Simulation summary

## isolated Be⁰–Mg⁰ atom pair, lowest electronic state found, classical scattering, repulsive part of the potential, vs. center-of-mass energy
scalar-relativistic r2SCAN results
remark: not checked against measurements
momentum-transfer cross section at 100 eV: 1.46 Å²
momentum-transfer cross section at 300 eV: 0.700 Å²
momentum-transfer cross section at 1000 eV: 0.245 Å²
momentum-transfer cross section at 3000 eV: 0.0763 Å²

## isolated O⁰–K⁰ atom pair, lowest-energy electronic solution found, vs. two non-interacting atoms
scalar-relativistic Hartree-Fock results
remark: not checked against measurements
interatomic potential at 0.1 Å: 11215.4 eV
interatomic potential at 0.125 Å: 7878.7 eV
interatomic potential at 0.15 Å: 5816.2 eV
interatomic potential at 0.2 Å: 3438.4 eV
interatomic potential at 0.25 Å: 2165.7 eV
interatomic potential at 0.3 Å: 1437.5 eV